We ran HSE06 on r2SCAN+rVV10 geometries on a free-standing (001) film of 6 cation layers cut from tetragonal (P42/nmc) Hf0.5Zr0.5O2 (indexed on a 3.6 × 3.6 × 5.2 Å cell, Hf and Zr in alternate planes, with 2 NH3 taken up on each face per 26 Å² cell) (remark: not checked against measurements; the bare film is only metastable; it may have no barrier to the lower form; only metastable) and found that its ΔE per adsorbed NH$_3$ with respect to the clean film (negative when adsorption is favored) is -0.528 eV.